Calculated properties

| Compound | Space group | Case | Method | Remark | Work function [eV] |
|---|---|---|---|---|---|
| MnCoO4 | C2/m | sheet, 3 layers | optB86b-vdW | doubtful | 7.83 |
| GeSSe | Pmm2 | sheet, 3 layers | DFT (LDA) | doubtful | 4.54 |
| AlZn3Ag3 (0001) surface | P63/m, hexagonal | thickness t = 4.4 Å | DFT-PBEsol | - | 4.41 |
| AgAuSc | - | film, in (110) orientation,, approximately 7 Å thick, with Cd on the outermost Ag sites | optB88-vdW | - | 4.44 |